## [WO(C7H4O3)(OH)2(H2O)] species in an aqueous medium, distorted octahedral, singlet, ligand bound by 1 carboxyl O and 1 phenolic O; ligand, in any protonation state: salicylate
B3LYP-D4/C-PCM with no outer waters results
highest harmonic wavenumber: 3816 cm-1

## NH3 adsorbed on Rh(111) with a precoverage of 9.9 CO nm⁻², supercell area of 1.01 nm²
optB88-vdW//rev-vdW-DF2 results
remark: the same calculation in rev-vdW-DF2 missed its lab check on clean surfaces
adsorption energy (negative if bound): -1.53 eV
change in adsorption energy from the clean surface (positive if weaker): -0.40 eV

## bare rutile SnO2(110), ordered monolayer of the carboxylic acid C3H6O2 (R-COOH → RCOO* + H*, R = ethyl, H* on a surface anion), 3.11 molecules per nm², 2 per cell
r2SCAN+rVV10 on rev-vdW-DF2 geometries results
remark: this kind of calculation missed its lab check; sensitive to the slab's thickness; such changes were mostly too negative
change in work function on coating (the step in the vacuum level, with no band bending): -2.01 eV

## an O vacancy near the interface of orthorhombic Hf0.5Zr0.5O2(100) on amorphous Al2O3, 1.3 Å into the amorphous Al2O3 from interface 1, at a site bonded to 3 Al
HSE results
remark: one site in one model; a metastable level; includes a wider rearrangement of the stack; not converged with the cell's size; a lower structure may be missing; this method missed its lab check
transition level above valence band of orthorhombic Hf0.5Zr0.5O2 (+2/+1): 4.41 eV
transition level below conduction band of orthorhombic Hf0.5Zr0.5O2 (+2/+1): 1.16 eV
transition level above valence band of amorphous Al2O3 (+2/+1): 4.03 eV
transition level below conduction band of amorphous Al2O3 (+2/+1): 1.41 eV